First-principles data

crystal	space group	system	theory	result
hexagonal BaCCuF2O3	P63/m, No. 176	-	r2SCAN	Ba RMS displacement per axis at 0 K 0.038 angstrom; Cu RMS displacement per axis at 0 K 0.045 angstrom; C RMS displacement per axis at 0 K 0.051 angstrom; O RMS displacement per axis at 0 K 0.060 angstrom; F RMS displacement per axis at 0 K 0.067 angstrom
KLaS2	R-3m	at 300 K	r²SCAN+rVV10	lattice thermal conductivity along the a axis 5.2 W m⁻¹ K⁻¹; lattice thermal conductivity along [010] 5.2 W m⁻¹ K⁻¹; c-axis phonon thermal conductivity k_ph 2.4 W m⁻¹ K⁻¹